Calculated properties

* an S vacancy with added F near the interface of amorphous SiO2 on monolayer MoS2, 1.5 Å into the monolayer MoS2 from interface 1: TASK (remark: one site in one model; shallow levels aren't counted) equilibrium charge state at E_F = E_VBM of monolayer MoS2 1 e, stable charge state with the Fermi level at the conduction band minimum of monolayer MoS2 0.00 e